Calculated properties

| formula | case | functional | remark | core-level Al 2p3/2 binding-energy shift (relative to the substrate's own line) [eV] |
|---|---|---|---|---|
| amorphous Al2O3 with 7.2 OH per nm² | surface Al atom (bonded to 2 O, and to 2 F of the adsorbate; 0.5 Å below the adsorbate-free surface's top heavy atom) beside reacted F2 (split into 2 × F (on Al)), coverage 0.90 per nm² | PBEsol ΔSCF on r2SCAN+rVV10 geometries | its lab check passed, but had no case like this; one small patch, and a learned potential made the glass; the surface is metastable, as it has a lower form; other products may be lower | 0.94 |